Simulation summary

Calculations on Nd2GeO5 (space group P21/c) with r2SCAN yield a minimum germanium–oxygen bond distance d_min of 1.71 angstrom and a minimum neodymium–oxygen bond distance d_min of 2.35 angstrom.
Calculations on N_Se in Mg₂P₂Se₆ (space group R3̄) (in the growth that favours it most) with r2SCAN+rVV10 with HSE06 band edges yield a defect formation energy at the valence band maximum (q = 0) of 3.01 eV and a defect formation energy at the valence band maximum (q = -1) of 3.10 eV.
With r2SCAN, we obtain for the (101) surface of HoZn3 (space group Pnma) (ending in HoZn over Zn) a directionally averaged tensile surface stress of 0.7 N/m.
Calculations on an isolated Ru impurity in D019 WCo₃ (space group P6₃/mmc) with r2SCAN (remark: it replaces Co) yield a ΔH_sol at saturation of 0.17 eV and a volume difference relative to the pure host of 4.1 Å³ per solute atom.
With PBE0, we obtain for S on O's site next to a vacancy of Hf in monoclinic HfO2 (space group P21/c) (remark: S_O–v_Hf can rearrange into a lower defect; the host may rearrange around v_Hf(-2)) a complex binding energy (S_O⁰ + V_Hf⁻² ⇌ (S_O-V_Hf)⁻², isolated defects minus complex) of 4.70 eV.
With r2SCAN+rVV10 with HSE06 band edges, we obtain for Zn vacancy in Zn2TeSe (space group R3m) (site 3a at 0 0 0.49) a (0/−1) level relative to the valence band maximum of 0.06 eV, a (0/−1) level's depth below the conduction band minimum of 1.48 eV, a (−1/−2) level relative to the valence band maximum of 0.25 eV and a (−1/−2) level's depth below the conduction band minimum of 1.30 eV.
Calculations on Sn on Ag's site in Ag2SnSe3 (space group Imm2) (in the growth that favours it most) with r2SCAN+rVV10 with HSE06 band edges yield a defect formation energy at the valence band maximum (q = +3) of 1.35 eV, a defect formation energy at the valence band maximum (q = +2) of 1.17 eV, a defect formation energy at the valence band maximum (q = +1) of 1.01 eV and a defect formation energy at the valence band maximum (q = 0) of 1.06 eV.
Calculations on GaTaBr6 (space group C2/m) with r2SCAN+rVV10 yield an E_hull of 73 meV per atom, a cohesive energy (E_coh) of 3.43 eV per atom, a mass density of 4.87 g/cm³ and a formation energy per atom including spin-orbit coupling of -0.898 eV per atom.
With r2SCAN, we obtain for BaTi₅O₁₁ (space group P2₁/c) an enthalpy of formation of -3.37 eV per atom.
Calculations on the (100) facet of CdSbS₂Br (space group C2/m) (terminated by Sb over S, from the bulk band edges) with r2SCAN yield an E_vac − E_CBM of 3.74 eV.
Calculations on Cr hopping between interstitial positions in TiO₂ (space group P4₂/mnm) (rutile, triply positive, unpaired electrons: 3) with r2SCAN (remark: By the program's test, r2SCAN's top is a crossing of two electronic states, and not a smooth saddle) yield a migration energy barrier along the [0 0 1] direction of 1.62 eV and an upper limit on E_mig for 3D diffusion of 1.75 eV.
Calculations on the (001) facet of Zn₂V₂O₇ (space group P1̄) (terminated by O over O and Zn, from the bulk band edges) with r2SCAN yield an ionization energy of 7.41 eV.
With r2SCAN+rVV10, we obtain for the (011) facet of C₁₃H₁₀CdFNO₅ (space group P1̄) (terminated by O over 2 H, from the bulk band edges) an E_vac − E_CBM of 3.38 eV.
Calculations on Al_Zn in ordered Hg₀.₅Zn₀.₅S (space group P4̄m2) with HSE06 yield a (+1/0) level relative to the valence band maximum of 1.54 eV and a (+1/0) level's depth below the conduction band minimum of 0.00 eV.
Calculations on V_O in triclinic Mg₂B₂O₅ (site 2i at 0.06 0.86 0.3) with DD-RSH-CAM yield a (+2/0) level relative to the valence band maximum of 4.90 eV, a (+2/0) level's depth below the conduction band minimum of 4.81 eV, a (0/−1) level relative to the valence band maximum of 7.85 eV, a (0/−1) level's depth below the conduction band minimum of 1.86 eV, a (−1/−2) level relative to the valence band maximum of 8.25 eV and a (−1/−2) level's depth below the conduction band minimum of 1.46 eV.
Calculations on the (001) facet of Sc₅AsS₄ (space group Immm) (terminated by half a layer of ScS over ScAs) with r2SCAN yield a workfunction of 2.78 eV.